According to G0W0@ωB97X-D3(BJ)//ωB97X-D3(BJ), gaseous tBu-amd (name: the neutral radical of the N,N'-di-tert-butylacetamidinato ligand) (remark: not checked against measurements) has a binding energy of occupied level 31, counted from the highest, with levels of like energy grouped of 27.2 eV and a binding energy of occupied level 32, counted from the highest, with levels of like energy grouped of 28.9 eV.